First-principles data

## freestanding (100)-oriented ZrO2 thin film 6 cation layers thick, cut from the ferroelectric orthorhombic Pca2_1 phase, polar along c, 1×2 lateral cell, bare faces, 2 Sc for Zr with 1 O vacancy per 51 Å², dopants in the innermost layers
r2SCAN on r2SCAN+rVV10 geometries results
remark: not checked against measurements; includes a rearrangement of a face
solution energy (taking up bixbyite Sc2O3 and giving off monoclinic ZrO2): 0.586 eV per Sc
magnitude of the change on doping in the vacuum-level step: 0.20 eV